DFT results

In3MoO6 [P1] by spin-polarised G₀W₀@HSE06 (with r2SCAN+U's spin-orbit coupling added) -> exchange splitting of the conduction band minimum from G0W0 on top of HSE06 including spin-orbit coupling 0.00 eV, Eg (HSE06+G0W0+SOC) 1.41 eV, separation between the CBM and the lowest empty d state in spin-orbit-corrected one-shot GW starting from HSE06 2.88 eV
Li4NbO5 [P-1], start: HSE06 by spin-polarised G₀W₀@HSE06 (with r2SCAN+U's spin-orbit coupling added) -> exchange splitting of the conduction band minimum from G0W0 on top of HSE06 including spin-orbit coupling 3.99 eV, separation between the CBM and the lowest empty d state in spin-orbit-corrected one-shot GW starting from HSE06 3.98 eV
nickel niobate [P42/mnm] by spin-polarised G₀W₀@HSE06 (with r2SCAN+U's spin-orbit coupling added) -> exchange splitting of the conduction band minimum from G0W0 on top of HSE06 including spin-orbit coupling 0.00 eV, Eg (HSE06+G0W0+SOC) 3.81 eV, separation between the CBM and the lowest empty d state in spin-orbit-corrected one-shot GW starting from HSE06 0.00 eV
MgNi2O4 [I41/amd] by spin-polarised G₀W₀@HSE06 (with r2SCAN+U's spin-orbit coupling added) -> exchange splitting of the conduction band minimum from G0W0 on top of HSE06 including spin-orbit coupling 0.61 eV, Eg (HSE06+G0W0+SOC) 2.21 eV, separation between the CBM and the lowest empty d state in spin-orbit-corrected one-shot GW starting from HSE06 0.00 eV
Li5Nb2O8 [P1], start: HSE06 by spin-polarised G₀W₀@HSE06 (with r2SCAN+U's spin-orbit coupling added) -> exchange splitting of the conduction band minimum from G0W0 on top of HSE06 including spin-orbit coupling 3.66 eV, separation between the CBM and the lowest empty d state in spin-orbit-corrected one-shot GW starting from HSE06 3.63 eV